Computed values

the aqueous-phase oxidation of Si(GeH3)F2-GeH3 (a model cluster for SiGe) with H2O2 at the Si-Ge bond (3 additional explicit water molecules, 1 M etchant, stepwise oxidation) was studied in B3LYP-D4/C-PCM (remark: this method missed its lab check; ωB97M-V's barriers for Ge and SiGe are far above those from measured etch rates), where its Gibbs free energy at 25 °C of the upper point relative to the lower point (points taken from the ωB97M-V barrier) equals 64.1 kJ/mol.